Calculated properties

We ran transition-state theory on r2SCAN+rVV10 on the reaction O-H* + HfCl4 → O-HfCl3* + HCl at a full inhibitor layer of (dimethylamino)trimethylsilane (bound by SiMe3(NMe2) + H* → SiC3H9* + C2H7N; 2.5 per nm²), less one molecule per cell, on hydroxylated α-cristobalite SiO2(101) (4.9 single silanols/nm²) (1.63 nm² cell, gas at 10 Pa) (remark: not checked against measurements; from a constrained structure, not a true saddle; with estimated vibrations) and found that its Arrhenius activation energy at 250 °C, relative to the adsorbed state is 0.60 eV, its log10(A / s⁻¹) for the reaction from the adsorbed state at 250 °C is 13.1, its log10 of the rate constant from the adsorbed state in s⁻¹ at 250 °C is 7.4 and its log10 γ (γ = reaction probability per collision) at 250 °C is -0.3.